Computed values

- ZnGeN2 [P21/c], electrons: r2SCAN+SOC peak τ-scaled power factor σS²/τ at room temperature 1.8 ×10¹⁰ W/(m K² s), peak τ-scaled power factor σS²/τ at 600 K 5.0 ×10¹⁰ W/(m K² s), peak τ-scaled power factor σS²/τ at 900 K 9.0 ×10¹⁰ W/(m K² s)
- Ag5AsSe4 [P1], electrons: HSE06+SOC thermopower at 900 K for a doping level of 1e+18 cm⁻³ -645 uV/K, thermopower at 900 K for a doping level of 1e+19 cm⁻³ -448 uV/K, thermopower at 900 K for a doping level of 1e+20 cm⁻³ -262 uV/K, thermopower at 900 K for a doping level of 1e+21 cm⁻³ -114 uV/K
- CoSnS [P21/c], at 600 K: r2SCAN frequency at 50% cumulative lattice thermal conductivity for 100 nm grains 69 cm⁻¹, frequency at 90% cumulative lattice thermal conductivity for 100 nm grains 140 cm⁻¹
- HfTiO4 [P21212], electrons: r2SCAN+SOC (remark: The electrons are so heavy that they may hop rather than move in bands, which the calculation assumes) thermopower at room temperature for a doping level of 1e+18 cm⁻³ -736 uV/K, thermopower at room temperature for a doping level of 1e+19 cm⁻³ -538 uV/K, thermopower at room temperature for a doping level of 1e+20 cm⁻³ -342 uV/K, thermopower at room temperature for a doping level of 1e+21 cm⁻³ -165 uV/K
- PbTi2O5 [Pmmn]: r2SCAN strongest IR peak position 488 cm⁻¹, IR intensity of the most intense mode 2063 km/mol, total intensity of the IR-active modes 9304 km/mol, maximum polar-mode LO frequency ωLO 950 cm⁻¹
- ZrTa2N [P4/nmm]: PBEsol+SOC Tc (μ* = 0.10) 1.7 K, Tc (μ* = 0.16) 0.49 K
- BaSrAs2 [P-62m]: r2SCAN+rVV10 and r2SCAN (remark: signs depend on the cell's orientation) piezoelectric coefficient e11 -0.17 C/m²
- FeCo2B [Pnma], at 600 K: r2SCAN (remark: metallic, and in good metals electrons carry most of the heat; the lattice part leaves out scattering by electrons, so may be too high) lattice thermal conductivity κL 4.7 W/m-K, isotopically pure lattice thermal conductivity 4.7 W/m-K, lattice contribution to the thermal conductivity with 100 nm grains 3.9 W/m-K, lattice thermal diffusivity 1.1 mm²/s, isochoric heat capacity Cv 4.14 MJ/(m³ K), heat-capacity-weighted phonon–phonon linewidth in per cent of frequency 1.9